PBEsol gives Si: the Si(001) surface with 1 Cl, 3 Ge and 2 Si added, structure b270d0 an energy relative to the starting structure of -0.19 eV.